{"compound": "RuRhAl4", "space_group": "P4/mmm, No. 123", "method": "G0W0 from r²SCAN", "inelastic lifetime τ of 2 eV electrons in the G0W0 approximation [fs]": 7.5, "electron IMFP at 2 eV (G0W0) [nm]": 4.6, "electron IMFP at 5 eV (G0W0) [nm]": 3.1, "G0W0 hole lifetime at 2 eV [fs]": 7.3, "G0W0 hole inelastic mean free path at 2 eV [nm]": 2.0}
{"compound": "Sc3S4", "space_group": "Cmmm", "system": "start: r²SCAN", "method": "G0W0 from r²SCAN", "inelastic lifetime τ of 2 eV electrons in the G0W0 approximation [fs]": 2.3, "electron IMFP at 2 eV (G0W0) [nm]": 0.5, "G0W0 hole lifetime at 2 eV [fs]": 32.5, "G0W0 hole inelastic mean free path at 2 eV [nm]": 8.4, "electron IMFP at 5 eV (G0W0) [nm]": 0.6}
{"compound": "Ti3Pt2AuO", "space_group": "Fd-3m, No. 227", "system": "start: r²SCAN", "method": "G0W0 from r²SCAN", "inelastic lifetime τ of 2 eV electrons in the G0W0 approximation [fs]": 2.3, "electron IMFP at 2 eV (G0W0) [nm]": 0.2, "G0W0 hole lifetime at 2 eV [fs]": 7.4, "G0W0 hole inelastic mean free path at 2 eV [nm]": 1.1, "electron IMFP at 5 eV (G0W0) [nm]": 0.3}
{"compound": "tetragonal WSi2", "space_group": "I4/mmm, No. 139", "method": "G0W0 from r²SCAN", "inelastic lifetime τ of 2 eV electrons in the G0W0 approximation [fs]": 26.1, "electron IMFP at 2 eV (G0W0) [nm]": 19.0, "electron IMFP at 5 eV (G0W0) [nm]": 4.1, "G0W0 hole lifetime at 2 eV [fs]": 23.8, "G0W0 hole inelastic mean free path at 2 eV [nm]": 11.7}